DFT-PBEsol gives a (100) slab of MnCoSn4 (about 10 Å thick, with Al for the outermost Sn) a density of states within about 0.2 eV of the Fermi level of 0.664 states/eV per atom, a spin polarisation near the Fermi level of -30.62 % and a largest spin moment on one atom of 2.860 μB.
DFT-r2SCAN predicts that the (100) surface of CaAuIn (Pnma) (7.3 Å film) has a density of states within about 0.2 eV of the Fermi level of 0.570 states/eV per atom.